DFT results

Formula, Space group, Functional, Remark, Result, measured
Pa1 Rb2 Se4 Y1, P2/m, r2SCAN+rVV10, -, states at the Fermi level 0.43 per eV per atom, -
Li1 Pu4 Tl5, P4/mmm, r2SCAN, -, "electrons per atom (filled shells, Pu 6d) 2.2; band centre from the Fermi level (filled shells, Pu 6d) -2.33 eV; electrons per atom (filled shells, Pu 5f) 5.5; band centre from the Fermi level (filled shells, Pu 5f) -0.87 eV; electrons per atom (filled shells, Tl 6s) 1.2; band centre from the Fermi level (filled shells, Tl 6s) -6.53 eV", -
Ir1 La1 P1 Rh1 Sn1, P4/nmm, r2SCAN, -, "electrons per atom (filled shells, P 3p) 3.5; band centre from the Fermi level (filled shells, P 3p) -4.04 eV", -
Co1 Ir1 Mn2, I-4m2, r2SCAN, -, resistivity times mean free path along worst axis 12.6 ×10⁻¹⁶ Ω m²; spin polarisation of current 23 %, -
Co1 Cu3 La2, Pmm2, r2SCAN, "metallic, and in good metals electrons carry most of the heat", bulk over shear modulus 6.10; longitudinal sound speed 3.48 km/s; transverse sound speed 1.28 km/s; mean sound speed 1.45 km/s; Debye temperature 158 K; minimum lattice thermal conductivity 0.45 W/(m K), -
Ag1 Cu1 Y2, Amm2, r2SCAN, -, states at the Fermi level per eV per atom of its element (Y 4d) 1.22; states at the Fermi level per eV per atom of its element (Cu 3d) 0.071; states at the Fermi level per eV per atom of its element (Ag 4d) 0.044, -
Ge1 Sc3 Se2, Immm, r2SCAN, -, reflectance (450 nm) 38 %; reflectance (550 nm) 38 %; reflectance (633 nm) 38 %; reflectance (650 nm) 38 %, -
Fe9 Sc1 Ti2, R-3m, r2SCAN, -, site moments (Sc) -0.50 μB; site moments (Ti) -1.24 μB, -
Ca2PdZn2P3, P63/mmc, r2SCAN, -, field gradient Vzz (Ca) -0.44 ×10²¹ V/m²; field gradient's asymmetry (Ca) 0.00; quadrupole coupling size (Ca) 0.435 MHz; highest NQR line (Ca) 0.093 MHz; field gradient Vzz (Zn) 0.93 ×10²¹ V/m²; field gradient's asymmetry (Zn) 0.00, -
Cu1 Ni3, Cmmm, r2SCAN, -, mean Bader charge (Ni) -0.01 e; mean Bader charge (Cu) 0.03 e, -
La3BeScS7, P63, r2SCAN, -, electron density of states mass 4.5 m_e; effective density of conduction states at 300 K 2.4e+20 per cm³; distance to the next conduction band 0.99 eV; hole mass 1.1 m_e; hole density of states mass 1.9 m_e; effective density of valence states at 300 K 6.4e+19 per cm³, -
Au5 Ba2 In3, P-4m2, r2SCAN, -, unscreened plasma energy of free electrons 4.23 eV; least unscreened plasma energy over polarisations 2.32 eV; lowest plasmon 8.66 eV; plasmonic quality −ε1/ε2 at 633 nm 0.64; sunlight absorbed by an opaque piece 38 %; daylight through a 10 nm film 31 %, -
Ba2 Bi1 Pa1 S6, C2/m, r2SCAN+rVV10, -, electron mass (at 19° from c) 6.5 m_e; electron mass (at 19° from the normal to the bc plane) 9.3 m_e; electron mass (along b) 12 m_e, -
C7H2AgI3O2, P2_1/c, r2SCAN+rVV10, -, nearest neighbours (H–C) 1.08 Å; nearest neighbours (C–O) 1.25 Å; nearest neighbours (C–C) 1.39 Å; nearest neighbours (C–I) 2.10 Å; nearest neighbours (Ag–O) 2.23 Å, -
Ca1 Ga2 Zn2, I4/mmm, r2SCAN, -, unscreened plasma energy of free electrons 6.39 eV; least unscreened plasma energy over polarisations 5.96 eV; lowest plasmon 13.05 eV; sunlight absorbed by an opaque piece 39 %; daylight through a 10 nm film 24 %; width of hyperbolic range 0.00 eV, -
LiCl·2H2O, P2_1/c, r2SCAN+rVV10, -, formation energy -1.4 eV/atom, "LiCl(H2O)2 (phase not stated): formation enthalpy -1013.6 kJ/mol, or -1.3132 eV/atom (single crystal, 298.2 K)"